First-principles data

When Au_Si in 3C-silicon carbide (S = 1/2 defect in 3C, Q = +2, ~C_3v) is calculated with DFT-HSE06, the total gold spin population is 0.17 electrons, the total carbon spin population is 0.76 electrons and the total silicon spin population is 0.07 electrons.
We ran PBEsol on HSE06 geometries on Au_C in cubic diamond (carbon) (q = +2, S = 1/2, approximately C_3v symmetry) and found that its total gold spin population is 0.17 electrons and its total carbon spin population is 0.83 electrons.